Within r²SCAN, interstitial O in amorphous InGaZnO4 of low density (5.24 g/cm³) (charge 0, as a peroxide ion, with O bonded to Ga at 1.99 Å, In at 2.21 Å, and O bonded to Zn at 2.07 Å, In at 2.25 Å, Zn at 2.29 Å) (remark: a learned potential made the glass) is found to have a O-O bond length of 1.477 Å, a highest harmonic wavenumber of the defect's atoms, with the host held of 893 cm-1 and a mean Bader charge of that O of -0.73 e.